Computed values

SOGGA run on Zr5Mo in P4/mmm, (101) surface, 6.4 Å film finished: work function = 3.4 eV
LDA run on Bi2Sb2Se3Te3, neutral Sb antisite on the Te site (3-fold site) in a sheet, periodic cell with 20 atoms (remark: doubtful) finished: work function = 5.3 eV
LDA run on NiTiZr2(110) surface in P4mm, no. 99, thickness t = 8.7 Å finished: work function = 3.9 eV
r2SCAN run on Mo2SiGe3 in Cm, (010) surface, 9.8 Å film finished: work function = 4.7 eV
PBEsol run on CuPt2, (001) thin film, roughly 11 Å in thickness, outermost Pt sites occupied by Al finished: work function = 4.6 eV
HSE06 run on GaMgNi2(110) surface in P4/mmm, no. 123, thickness t = 8.3 Å finished: work function = 4.2 eV
r²SCAN+rVV10 run on InNbTi2(110) surface in Fm-3m, no. 225, thickness t = 4.6 Å finished: work function = 4.4 eV
TM run on Pd3S2 in R32, (10-11) surface, 4.4 Å film finished: work function = 4.8 eV
LDA run on PtNi2B in Cmcm, (010) surface, 8.3 Å film finished: work function = 5.3 eV
PBEsol run on LuPb2(101) surface in I4/mmm, no. 139, thickness t = 3.6 Å finished: work function = 4.0 eV
PBEsol run on Cr5Al in P4/mmm, (101) surface, 5.5 Å film (remark: doubtful) finished: work function = 4.0 eV
r²SCAN+D3(BJ)-ATM run on IrPtSi(110) surface in F-43m, no. 216, thickness t = 11.9 Å finished: work function = 5.1 eV